DFT results

MACE-MPA-0 (machine-learned potential) gives intermetallic Ba2NiAl (R3m) an isotropic shear modulus μ (Hill approximation) of 4.67 GPa, an E_VRH of 12.56 GPa, an elastic modulus C11 of 24.33 GPa, an elastic modulus C12 of 16.01 GPa, an elastic modulus C13 of 5.63 GPa and an elastic modulus C33 of 21.23 GPa.
r2SCAN gives Pb3MgSe4 (R-3m) (-0.75% uniaxial strain along [1-100]) a CBM effective mass of 0.24 m_0.
HSEsol predicts that potassium gallium bromide (KGaBr6) (P1) (in the unit cell of RbGaBr6) (remark: doubtful) has a CBM effective mass of 1.85 m_0.
r²SCAN+SOC predicts that intermetallic SrAgSn (P-62m) has an electronic DOS in a window of about ±0.2 eV centered on the Fermi energy of 0.395 states/eV per atom.
r2SCAN predicts that 4H-germanium carbide has a CBM effective mass of 0.36 m_0.
HSE06 predicts that indium thallium fluoride (InTlF6) (R-3) has a calculated direct gap E_g,dir of 4.659 eV.
MACE-MPA-0 (machine-learned potential) predicts that vanadium tungsten oxide (VWO5) (C2/c) (remark: doubtful: it relaxed to a cell whose proportions differ from the given one's by over 8%; without LO-TO splitting) has an ω_max(Γ) of 741 cm⁻¹.
PBEsol gives cesium lithium chromium hydride (Cs2LiCrH6) (P-3m1) (ferromagnetic) a max. atomic spin moment m_s of 2.856 μ_B.
rev-vdW-DF2 predicts that TiMn2Se6 (P-3m1) has an average volume per atom of 20.4 Å³/atom.
HSE06+D3(BJ) gives C20H18N4 (P-1) (remark: doubtful: the cell isn't fully relaxed) a calculated band-gap energy of 2.89 eV.
PBEsol predicts that In3GaP3Bi (Cm) has an average volume per atom of 26.6 Å³/atom.
HSE06 predicts that Ca1 Co3 Ge3 O12 Si1 (R-3) has a formation energy of -1.91 eV/atom.
GFN1-xTB (tight binding) predicts that Pb4SnSe3Te2 (R3m) (+1.5% biaxial strain in the (11-20) plane) has an average volume per atom of 27.2 Å³/atom.
r2SCAN predicts that Hf2MoSiC4 (P3m1) (P3m1 order with 30% unlike pairs) has a formation energy of -0.09 eV/atom.
LDA gives Nb3TaO8 (Pmmm) a calculated band-gap energy of 0.00 eV.
r2SCAN predicts that intermetallic MoAu4 (C2/m) (+1% (010) biaxial strain) has an electronic DOS in a window of about ±0.4 eV centered on the Fermi energy of 0.532 states/eV per atom and a max. atomic spin moment m_s of 2.200 μ_B.
PBEsol gives LaB2C (R-3m) an elastic modulus C33 of 246.1 GPa, an elastic modulus C44 of 79.89 GPa, a VRH Poisson's ratio of 0.218, an aggregate compressional wave velocity V_P of 7.078 km/s, a v_t (polycrystal) of 4.251 km/s and a Debye characteristic temperature from elastic data of 602.0 K.
PET-OMAD-S+D3(BJ) (machine-learned potential) gives lanthanum indium selenide (LaInSe3) (R3m) an elastic modulus C44 of 7.14 GPa and a VRH Poisson's ratio of 0.393.
LAK predicts that Se2 Sn1 Te2 Zr1 (P2/m) (remark: doubtful: it includes the strain energy of another functional's geometry) has a formation energy of -0.66 eV/atom.
PET-OMat-S (machine-learned potential) gives intermetallic MgYAg2 (P4/mmm) a formation energy of -0.28 eV/atom.
PBEsol gives cesium sodium vanadium selenide (CsNa2VSe4) (I-42m) a calculated direct gap E_g,dir of 0.960 eV.
LDA predicts that HfZrSTeSe2 (Pm) (-2.25% biaxial strain in the (100) plane, other dimensions held) has an electronic DOS in a window of about ±0.2 eV centered on the Fermi energy of 0.166 states/eV per atom.
PBEsol+DMFT gives ZrV2S4 (Cm) (on the lattice of ZrV2Se4) a calculated band-gap energy of 0.90 eV.
rev-vdW-DF2 gives Ga1 In3 Se3 Te1 (R3m) a formation energy of -0.42 eV/atom.
PBEsol predicts that Mn3CuAl4 (Pmmm) (-2.4% biaxial strain in the (001) plane) has an a-axis lattice constant of 2.781 Å, a cell length b of 4.076 Å, a c-axis length of 8.470 Å, a D_calc of 5.816 g/cm3, an average nearest-neighbor distance of 2.467 Å and a shortest center-to-vertex distance in the Cu coordination polyhedron of 2.467 Å.
MS0 gives intermetallic ZrCrIr6 (P4/mmm) a net magnetic moment μ of 0.16 μB/atom.
PBEsol gives intermetallic Zr2Ni7 (C2/m) an electronic DOS in a window of about ±0.2 eV centered on the Fermi energy of 0.853 states/eV per atom.
PBEsol predicts that intermetallic Np2Rh2Al (P4/mbm) (remark: without LO-TO splitting) has an ω_max(Γ) of 278 cm⁻¹.
HSE06 gives aluminum tetraoxycarbide (Cmc21) (strained +4.5% in shear between [010] and [100]) an average nearest-neighbor distance of 1.798 Å, a shortest center-to-vertex distance in the Al coordination polyhedron of 1.749 Å and a maximum distance from Al to its first-shell neighbors of 1.955 Å.
PET-OMat-S (machine-learned potential) predicts that CoAgSb6 (R-3) (remark: doubtful: the cell is unstable against strain in DFT) has an elastic modulus C11 of 66.65 GPa, an elastic modulus C12 of 74.47 GPa, an elastic modulus C13 of 41.28 GPa, an elastic modulus C33 of 64.89 GPa and an elastic modulus C44 of 16.31 GPa.
vdW-DF3-opt1 gives Y2TeS (R-3m) a formation energy of -1.86 eV/atom.
vdW-DF3-opt1 predicts that Mg4HgTe5 (R-3m) has an electronic DOS in a window of about ±0.2 eV centered on the Fermi energy of 0.261 states/eV per atom.